First-principles data

W2CSi (Pmm2) by DFT-PBEsol → wavenumber of the lowest-lying optical phonon at the Brillouin zone centre (negative if imaginary) 109.5 cm^-1
TaMo2CN2 (P3m1) by DFT (r2SCAN) → DOS within ~0.2 eV of E_F 0.320 states/eV per atom, Drude ħω_p (rms average over x, y and z) 3.982 eV, Drude plasma frequency for light polarized in the basal plane 4.364 eV, Drude plasma frequency for light polarized along c 3.080 eV, ρ_0λ averaged over transport directions 13.86 10⁻¹⁶ Ω m², product of resistivity and electron mean free path in the ab plane 11.91 10⁻¹⁶ Ω m²